DFT results

At the DFT (r2SCAN) level, V6GeAs (Pm-3) shows a second-order elastic constant C11 of 373 GPa, a second-order elastic constant C12 of 120 GPa and a second-order elastic constant C44 of 84.0 GPa.
At the DFT (r2SCAN) level, Co3Zn2Ga2 (R-3m) shows an electron occupation of the 3d subshell per cobalt atom of 8.0, a Co 3d-band center vs. E_F (occupied states) of -1.59 eV, an electron occupation of the 3d subshell per zinc atom of 10, a Zn 3d-band center vs. E_F (occupied states) of -7.15 eV, an electron occupation of the 4s subshell per gallium atom of 1.3 and a Ga 4s-band center vs. E_F (occupied states) of -7.09 eV.
At the DFT (r2SCAN) level, LaMgNi₈B₂ (P6/mmm) shows an electron occupation of the 2p subshell per boron atom of 2.8 and a B 2p-band center vs. E_F (occupied states) of -4.68 eV.
According to DFT (r2SCAN), NbFePt₁₄ (P4/mmm) has a largest on-site spin moment (sphere-integrated) of 3.60 μ_B.
According to r²SCAN+U, Eu₂Cr₂O₇ (C2/m) has a plasma frequency of 0.78 eV, a r.m.s. Fermi speed of 0.60 ×10⁵ m/s, a ρλ of 57.8 ×10⁻¹⁶ Ω m², an ω_p,min of 0.55 eV, a maximum plasma frequency of 0.96 eV and a figure of merit ρλ along the optimal transport axis of 40.4 ×10⁻¹⁶ Ω m².
According to DFT (r2SCAN), Hf₂Pd₃Au₃ (R32) has an unscreened free-carrier plasma energy ħω_p of 4.07 eV, an energy of the lowest-lying plasmon of 0.92 eV, a width of the transparent region above the plasmon frequency of 0.00 eV, a fraction of incident sunlight absorbed by an opaque specimen of 50 %, a visible light transmittance of a 10 nm film of 17 % and an energy width ΔE of the hyperbolic window of 0.00 eV.
According to DFT (r2SCAN), La₄Pt₃Au (Pmm2) has a density of states at the Fermi energy of 0.78 per eV per atom.
At the DFT (r2SCAN) level, YRhIrGe₂ (P4/nmm) shows a minimum Rh–Ge interatomic distance of 2.40 Å, a minimum Ir–Ge interatomic distance of 2.48 Å and a minimum Y–Ge interatomic distance of 3.19 Å.
According to DFT (r2SCAN), TiW₆Cr (P4/mmm) has a density of states at the Fermi energy of 0.38 per eV per atom.
At the DFT (r2SCAN) level, Gd₂Re₂C₃ (C2/m) shows a total magnetic moment per atom of 0.00 μB/atom.
According to DFT (r2SCAN), Ni₅Pd₆Cu (Immm) has an electron occupation of the 3d subshell per nickel atom of 8.7, a Ni 3d-band center vs. E_F (occupied states) of -1.94 eV, an electron occupation of the 4d subshell per palladium atom of 9.3, a Pd 4d-band center vs. E_F (occupied states) of -3.20 eV, an electron occupation of the 3d subshell per copper atom of 9.8 and a Cu 3d-band center vs. E_F (occupied states) of -2.36 eV.
At the DFT (r2SCAN) level, Ba₃MgGe₂O₈ (P-3) shows a second-order elastic constant C11 of 171 GPa, a second-order elastic constant C12 of 62.7 GPa, a second-order elastic constant C13 of 37.8 GPa, a second-order elastic constant C33 of 203 GPa, a second-order elastic constant C44 of 38.9 GPa and a second-order elastic constant C14 of 0.9 GPa.